PBEsol predicts that Ge2SiN4 (Cc) (+0.75% biaxial strain in the (001) plane) has a volume of 10.8 Å³ per atom.
PBE predicts that trigonal K₃S₂O (#143) (under biaxial strain of +1.6% in the (0001) plane, other dimensions fixed) has a calculated smallest direct gap of 1.559 eV.
PBEsol predicts that tetragonal NaMnAs (#129) has a lattice constant a of 4.029 Å, a lattice constant c of 7.032 Å, a density of 4.448 g/cm³ and a mean distance to the nearest neighbour of 2.664 Å. Experiment gives it a = 4.206, c = 7.077 Å (neutron powder diffraction) and a density of 4.09 g/cm³ (Cu2Sb type, measured density).
PBEsol predicts that monoclinic LaScBr₄Cl₂ (#6) (ε_[001] = +0.75%, uniaxial) (remark: doubtful: it relaxed to a cell whose proportions differ from the given one's by over 8%) has a volume of 29.3 Å³ per atom.